We ran PBEsol+DMFT on Ru(Al) in chalcopyrite silver aluminium sulfide (sublattice concentration 1/10) and found that its largest long-lived d-shell local moment in the paramagnetic state is 0.826 Bohr magnetons and its maximum short-time (τ = 0) d-shell moment is 1.519 Bohr magnetons.
When a (100) film of Ir2CoZn (~9 Å thick) is calculated with PBEsol+DMFT, the largest long-lived d-shell local moment in the paramagnetic state is 0.974 Bohr magnetons, the maximum short-time (τ = 0) d-shell moment is 1.647 Bohr magnetons and the quasi-particle mass in units of the bare band mass is 1.642.
We ran PBEsol+DMFT on Al(Fe)^{0} in NbMnFeAl [#216] (32-atom host supercell) and found that its largest long-lived d-shell local moment in the paramagnetic state is 0.855 Bohr magnetons and its maximum short-time (τ = 0) d-shell moment is 2.034 Bohr magnetons.
We ran PBEsol+DMFT on Fe(Ti)^{0} in TiFeCoSn [#216] (32-atom host supercell) and found that its largest long-lived d-shell local moment in the paramagnetic state is 2.488 Bohr magnetons and its maximum short-time (τ = 0) d-shell moment is 2.683 Bohr magnetons.
When the Rh2Ni(10-10) surface [#164] (4.6 Å slab) is calculated with PBEsol+DMFT, the largest long-lived d-shell local moment in the paramagnetic state is 0.554 Bohr magnetons, the maximum short-time (τ = 0) d-shell moment is 1.336 Bohr magnetons and the quasi-particle mass in units of the bare band mass is 1.781.
We ran PBEsol+DMFT on the Fe2CoNi3(100) surface [#65] (5.2 Å slab) and found that its largest long-lived d-shell local moment in the paramagnetic state is 2.740 Bohr magnetons and its maximum short-time (τ = 0) d-shell moment is 2.881 Bohr magnetons.
We ran PBEsol+DMFT on the ScNb2O6(010) surface [#14] (4.8 Å slab) and found that its largest long-lived d-shell local moment in the paramagnetic state is 0.256 Bohr magnetons, its maximum short-time (τ = 0) d-shell moment is 1.441 Bohr magnetons and its quasi-particle mass in units of the bare band mass is 1.207.
When O(i)^{0} in BaRuPtO6 [#149] (27-atom host supercell) is calculated with PBEsol+DMFT, the largest long-lived d-shell local moment in the paramagnetic state is 1.905 Bohr magnetons and the maximum short-time (τ = 0) d-shell moment is 2.359 Bohr magnetons.